Within HSE, rhombohedral SnSbAs<sub>2</sub> [R3m, no. 160] is found to have a DOS within ~0.4 eV of E<sub>F</sub> of 0.373 states/eV per atom.